DFT results

| compound | symmetry | system | method | remark | result |
|---|---|---|---|---|---|
| an adlayer of CH on Mo(110) | - | 1.12 nm² cell | rev-vdW-DF2 | - | work function (7.1 per nm²) 4.54 eV; mean Bader charge per adsorbate (7.1 per nm²) -0.91 e; work function (8.9 per nm²) 4.47 eV; mean Bader charge per adsorbate (8.9 per nm²) -0.88 e; work function (10.7 per nm²) 4.49 eV; mean Bader charge per adsorbate (10.7 per nm²) -0.84 e |
| pseudomorphic Pt on Rh(110) | - | 2 monolayers | r²SCAN+rVV10 | the slab's magnetism may be an artefact | work function 5.41 eV; shortest distance from the first layer to substrate Rh 2.72 Å; Bader charge per atom of the first layer -0.09 e; magnitude of the top layer's Hirshfeld spin moment per atom 0.01 μB; top layer's d-band centre relative to the Fermi level -2.33 eV |
| N/Cu(111) with 9.1 N atoms nm⁻² adsorbed on the originally clean surface | - | surface area of 0.66 nm² per cell | RPBE//r²SCAN+rVV10 | a rebuilt layer, which a real surface needn't reach; r2SCAN+rVV10 missed its lab check on level shifts | work function 4.76 eV; change in work function from the unmodified surface 0.10 eV |
| tungsten carbide (WC) | P-6m2, no. 187 | free-standing [10-10] NW (diameter 0.65 nm), modeled as a periodic W8C8 cell of 16 atoms | PBEsol on rescaled r²SCAN geometries | this method missed its lab check on elements' work functions; counted from a Fermi level inside its gap | work function 4.46 eV |
| an adlayer of dmap on Ni(111) | - | 1.32 nm² cell, dmap: 1-dimethylamino-2-propoxide | rev-vdW-DF2 | - | work function (0.8 per nm²) 4.13 eV; mean Bader charge per adsorbate (0.8 per nm²) -0.43 e; work function (1.5 per nm²) 3.39 eV; mean Bader charge per adsorbate (1.5 per nm²) -0.49 e; work function (2.3 per nm²) 2.90 eV; mean Bader charge per adsorbate (2.3 per nm²) -0.53 e |
| initially bare Ru(0001), after adsorbing 15.9 O per nm² | - | 0.76 nm² cell | r²SCAN+rVV10 | this method missed its lab check on level shifts | work function 6.51 eV; change in work function from the unmodified surface 1.43 eV |
| nickel disilicide (NiSi2) | Fm-3m, no. 225 | freestanding 1.24 nm (111) film, 12-atomic-layer slab, Si-terminated on both sides, unrelaxed spacing of 0.78 Å to the subsurface Ni layer, ordered H adlayer of 8 atoms/nm² on the top surface | RPBE on rescaled r²SCAN geometries | this method missed its lab check on elements' work functions | work function (mean of the top and bottom faces) 4.53 eV |
| layer of surface-bound CHC on a (110) slab of tetragonal MoSi2 terminated by both Mo and Si atoms | - | in-plane cell area 1.25 nm² | rev-vdW-DF2 | the surface itself rearranges; at best metastable in rev-vdW-DF2 | work function (9.6 per nm²) 3.70 eV; mean Bader charge per adsorbate (9.6 per nm²) -1.02 e |
| ruthenium monosilicide (RuSi) | Pm-3m, no. 221 | free-standing [111] NW (diameter 0.43 nm), modeled as a periodic Ru3Si3 cell of 6 atoms | RPBE on rescaled r²SCAN geometries | this method missed its lab check on elements' work functions | work function 4.33 eV |
| one Fe atom on a free-standing trigonal-prismatic (1H) TaS2 monolayer missing one S atom from its upper face | - | where the adatom comes to rest from above, 2D periodic sheet model with 47 atoms | rev-vdW-DF2 | - | work function (on the atom's side) 5.79 eV |
| layer of SiH adsorbed on the nickel/silicon-terminated (010) face of NiSi (indexed with b < a < c) | - | in-plane cell area 1.16 nm² | rev-vdW-DF2 | - | work function (0.9 per nm²) 4.91 eV; mean Bader charge per adsorbate (0.9 per nm²) 0.19 e; work function (6.9 per nm²) 4.87 eV; mean Bader charge per adsorbate (6.9 per nm²) 0.19 e; work function (13.9 per nm²) 4.60 eV; mean Bader charge per adsorbate (13.9 per nm²) 0.10 e |
| pseudomorphic Ni on monolayer h-BN | - | 1 monolayer | r²SCAN+rVV10 | - | work function 4.59 eV; shortest distance from the first layer to substrate N 2.94 Å; Bader charge per atom of the first layer 0.01 e; magnitude of the top layer's Hirshfeld spin moment per atom 0.95 μB; top layer's d-band centre relative to the Fermi level -1.84 eV |
| pseudomorphic Rh overlayer on Fe(100) | - | 3-monolayer film | r²SCAN+rVV10 | the program warned about an electronic state | work function 4.75 eV; shortest distance from the first layer to substrate Fe 2.52 Å; Bader charge per atom of the first layer -0.38 e; magnitude of the top layer's Hirshfeld spin moment per atom 1.16 μB; top layer's d-band centre relative to the Fermi level -1.71 eV |
| scandium trialuminide (Al3Sc) | Pm-3m, no. 221 | freestanding 4.01 nm (111) film, 17 ML thick | DFT (r2SCAN) | this method missed its lab check on elements' work functions | work function 4.38 eV |
| CH3C-covered Si-terminated CoSi2(111) | - | in-plane cell area 1.12 nm² | rev-vdW-DF2 | the surface itself rearranges | work function (3.6 per nm²) 4.04 eV; mean Bader charge per adsorbate (3.6 per nm²) -1.18 e; work function (5.4 per nm²) 4.07 eV; mean Bader charge per adsorbate (5.4 per nm²) -1.35 e; work function (6.3 per nm²) 3.98 eV; mean Bader charge per adsorbate (6.3 per nm²) -1.43 e |
| Zn grown pseudomorphically on the clean MgO(100) surface | - | 2-monolayer film | r²SCAN+rVV10 | - | work function 4.37 eV; shortest distance from the first layer to substrate O 2.35 Å; Bader charge per atom of the first layer -0.03 e; magnitude of the top layer's Hirshfeld spin moment per atom 0.00 μB |
| titanium aluminide (TiAl) | P4/mmm, no. 123 | free-standing [100] NW (diameter 0.45 nm), indices of the four-atom cell, 4 atoms per repeat, as Al2Ti2 | DFT (r2SCAN) | this method missed its lab check on elements' work functions; magnetic here, unlike the bulk, perhaps spuriously | work function 3.63 eV |
| RuAl(110) + 8.0 S/nm² (adsorbed on the bare surface) | - | surface area of 1.00 nm² per cell | r²SCAN+rVV10 | r2SCAN+rVV10's magnetism here may be an artefact; this method missed its lab check on level shifts | work function 5.53 eV; change in work function from the unmodified surface 0.70 eV |
| NH3/C54-TiSi2(131) adlayer (Si/Ti-terminated substrate, axes a < b < c) | - | in-plane cell area 1.11 nm² | rev-vdW-DF2 | - | work function (6.3 per nm²) 2.19 eV; mean Bader charge per adsorbate (6.3 per nm²) -0.08 e |
| pseudomorphic V on Al(111) | - | 1 monolayer | r²SCAN+rVV10 | - | work function 4.16 eV; shortest distance from the first layer to substrate Al 2.69 Å; magnitude of the top layer's Hirshfeld spin moment per atom 2.33 μB; top layer's d-band centre relative to the Fermi level 0.56 eV |
| an adlayer of CH on Hf/N-terminated HfN(100) | - | 1.03 nm² cell | rev-vdW-DF2 | the program warned about an electronic state | work function (8.8 per nm²) 3.70 eV; mean Bader charge per adsorbate (8.8 per nm²) -0.55 e; work function (9.7 per nm²) 3.74 eV; mean Bader charge per adsorbate (9.7 per nm²) -0.51 e |
| silver (Ag) | Fm-3m, no. 225 | free-standing [110] NW (diameter 0.55 nm), 4 atoms in one repeat length | RPBE on rescaled r²SCAN geometries | this method missed its lab check on elements' work functions | work function 4.20 eV |
| adsorbed HCOO on the (111) surface of rhodium | - | in-plane cell area 1.01 nm² | rev-vdW-DF2 | - | work function (6.0 per nm²) 4.17 eV; mean Bader charge per adsorbate (6.0 per nm²) -0.49 e; work function (7.0 per nm²) 4.03 eV; mean Bader charge per adsorbate (7.0 per nm²) -0.48 e; work function (7.9 per nm²) 3.90 eV; mean Bader charge per adsorbate (7.9 per nm²) -0.47 e |
| pseudomorphic W overlayer on Fe(100) | - | 2-monolayer film | r²SCAN+rVV10 | - | work function 4.88 eV; shortest distance from the first layer to substrate Fe 2.55 Å; Bader charge per atom of the first layer 0.19 e; magnitude of the top layer's Hirshfeld spin moment per atom 0.09 μB; top layer's d-band centre relative to the Fermi level 0.10 eV |